Simulation summary

## Ba2AlTe4 (P2_1/m, No. 11), holes
r2SCAN with spin–orbit coupling results
remark: The undoped crystal's own electrons and holes change the coefficient by 10 μV/K or more up to 10²⁰ per cm³ at 300 K, up to 10²¹ at 600 K and up to 10²¹ at 900 K, and the second set's often at heavier doping and lower temperature too. Those values, of which some even have their sign reversed, hang on the overlap, and on giving electrons and holes the same relaxation time. r2SCAN can close a real gap. HSE06 gives these bands no gap
Seebeck coefficient at 900 K (doping 1e+18 per cm³): 0 μV/K
Seebeck coefficient at 900 K (doping 1e+19 per cm³): 0 μV/K
Seebeck coefficient at 900 K (doping 1e+20 per cm³): -1 μV/K
Seebeck coefficient at 900 K (doping 1e+21 per cm³): -7 μV/K